Simulation summary

Crystal; Symmetry; System; Functional; net Bader charge on Sr in the ground state [e]
HfZrO4; Pc; Ga on Hf's site next to Sr on Hf's site, polar orthorhombic phase, Hf and Zr in alternate (001) planes, charge -3, atom: Sr with 8 O at 2.34 to 3.10 Å, part of the defect; r2SCAN; 1.59
hexagonal lanthana; -; defect pair of an O vacancy defect and Sr on the La site, charge +1, on the O site with 4 La at 2.37 to 2.45 Å, atom: Sr with 6 O at 2.44 to 2.68 Å, part of the defect; r2SCAN; 1.56